PET-OMat-S (machine-learned potential) gives Ir2CuPd intermetallic (F222) an isotropic shear modulus μ (Hill approximation) of 99.44 GPa, a polycrystalline Young's modulus (Hill) of 262.7 GPa, an enthalpy of mixing ΔH_mix from the I41/amd end members IrCu and IrPd of -29.97 meV per atom, a Poisson's ratio (Voigt–Reuss–Hill average) of 0.321, a polycrystalline longitudinal elastic wave velocity v_l of 4.798 km s⁻¹ and an aggregate shear-wave velocity V_S of 2.463 km s⁻¹.